HSE06 hybrid DFT predicts that Y4FeRuCo2 [Pm] (+1.5% biaxial strain in the (010) plane) (remark: doubtful: the cell isn't fully relaxed) has a cell volume per atom of 22.8 Å³ per atom.
MACE-MPA-0 (machine-learned potential) gives MnFe₃B₄ [Cm] a cell volume per atom of 7.8 Å³ per atom.
PET-OMat-S (machine-learned potential) gives Pt₂NiGe₃ [R3m] an elastic stiffness c44 of 7.20 GPa, a Voigt-Reuss-Hill Poisson ratio ν_VRH of 0.469, a longitudinal sound velocity vl (polycrystalline) of 3.528 km s⁻¹, a transverse sound velocity vt of the polycrystalline aggregate of 0.848 km s⁻¹ and a θD^el of 111.1 K.
GGA-PBEsol gives Nb₃Ti₂Mo₂ [R3̄m] (remark: without LO-TO splitting) a highest-frequency Γ mode without LO–TO splitting of 245 cm^-1.